{"formula": "isolated slab with 8 metal-atom layers built from bulk ferroelectric Pca21 HfO2 in the (101) orientation", "case": "polar axis ∥ c, bare, relaxed in-plane cell, as-cut areas, +/− faces defined by as-cut P", "xc": "one-shot HSE06 on r²SCAN+rVV10 orbitals and geometries", "remark": "not checked against measurements", "energy of the parent bulk crystal relative to the bulk monoclinic (P21/c) phase [meV per cation]": 71.9}
{"formula": "T-phase (P42/nmc) ZrO2 (112) film with 8 layers of metal ions and vacuum on both sides", "case": "H2O adsorbed on both surfaces at 5 per 37 Å² each, indexed to lattice parameters 3.6, 3.6 and 5.2 Å", "xc": "PBEsol on r²SCAN+rVV10 geometries", "remark": "not checked against measurements", "energy of the parent bulk crystal relative to the bulk monoclinic (P21/c) phase [meV per cation]": 78.7}